Computed values

Task: estimate the LDA result for ZrO2 in the tetragonal P42/nmc phase with 3.12% silicon and 3.12% titanium substitution on the cation sublattice (zero stress, one Zr30SiTiO64 special quasirandom structure (SQS)) (remark: not checked against measurements).
Answer: mean optical permittivity 5.58

Task: estimate the PBEsol result for P42/nmc-phase ZrO2 with 12.5% Y and 6.25% Si cation substitution, compensated by vacancies on 3.12% of the O sites (zero stress, one Zr26Y4Si2O62 special quasirandom structure (SQS)) (remark: not checked against measurements; the tetragonal cell is distorted, and is tetragonal only on average).
Answer: mean optical permittivity 5.22